cubic yttria (Ia-3, #206), (F_O–F_O) defect complex, defect charge of 0 by DFT (r2SCAN) (remark: such values missed their lab check, which had only other elements) -> ΔEB(Y 3d) w.r.t. perfect bulk (initial-state approx., 1 atom, 1.7 Å from defect center) 0.38 eV, ΔEB(Y 3d) w.r.t. perfect bulk (initial-state approx., 1 atom, 2.6 Å from defect center) 0.18 eV, ΔEB(Y 3d) w.r.t. perfect bulk (initial-state approx., 1 atom, 2.8 Å from defect center) 0.33 eV, ΔEB(Y 3d) w.r.t. perfect bulk (initial-state approx., 1 atom, 3.2 Å from defect center) 0.03 eV, Y 3d binding energy shift from the defect-free crystal in the initial-state approximation, for one atom 3.4 Å from the defect centre (lower value of 2 site types at this distance) 0.14 eV, initial-state Y 3d core-level binding energy shift relative to the pristine crystal for an atom 3.4 Å from the defect center (higher value of 2 inequivalent site types at that distance) 0.23 eV